Na₃LaCl₆ (R3̄, no. 148), (112̄0) facet, slab thickness = 3.5 Å by HSE => theoretical bandgap energy 5.65 eV